Calculated properties

DFT-PBEsol predicts that Co8AgS8 (Fm-3m, no. 225) has a heat of formation of -0.49 eV atom⁻¹.
DFT-r2SCAN predicts that Zn2CuNi (P4/mmm, no. 123) has a density of 8.73 g/cm3, a signed distance to the hull of all other phases (positive above) of 9 meV/atom, an atomisation energy per atom of 3.05 eV atom⁻¹ and a D(E_F) of 0.40 per eV per atom.
DFT-HSE06 gives In2TlRb2 (I4/mmm, no. 139) a theoretical band gap of 0.52 eV.
DFT-r2SCAN gives LiLaTc2O6 (R-3) a maximum magnetic moment on an individual atom of 1.51 Bohr magnetons, a net magnetization of 0.00 T and an energetic preference for ferromagnetism over the lowest-lying alternative ordering of -275 meV per magnetic atom.
DFT-PBE gives Ir3W2Ti3 (P6_3/mcm, no. 193) a magnetic moment per atom of 0.00 μB per atom.
DFT-PBE gives Tl3AsO4 (P6_3mc, no. 186) a theoretical band gap of 1.91 eV.
DFT-HSE06 predicts that α-OsP4 (P21/c) has a theoretical band gap of 1.26 eV. Measurements on it find a band gap of 0.4 eV (r, CdP4 type, powder, 300 to 500 K, thermal gap, twice the resistivity activation energy, resistivity vs temperature).
DFT-PBE predicts that LiNa5As2 (Pmma, no. 51) has a magnetic moment per atom of 0.00 μB per atom.
DFT-r2SCAN gives Cu2MgSnS4 (I-4) a density of 4.01 g/cm3, a signed distance to the hull of all other phases (positive above) of 19 meV/atom and an atomisation energy per atom of 3.80 eV atom⁻¹.
HSEsol predicts that BaLiBSe3 (P2_12_12_1, no. 19) has a heat of formation of -1.16 eV atom⁻¹.
r2SCAN+rVV10 predicts that AgNaCl2 (P6_3mc, no. 186) has a density of 3.94 g/cm3, a signed distance to the hull of all other phases (positive above) of 23 meV/atom and an atomisation energy per atom of 3.12 eV atom⁻¹.
DFT-r2SCAN predicts that Ni3BP (Pnma, no. 62) has a magnetic moment per atom of 0.00 μB per atom.